{"formula": "TiSnSi₂O₈", "sg": "P3m1", "xc": "PBE+U", "remark": "doubtful: the cell and its end members may not have kept one structure", "E_mix (ref. TiSi₃O₈ and TiSn₃O₈, both P3m1) [meV per atom]": 4.510}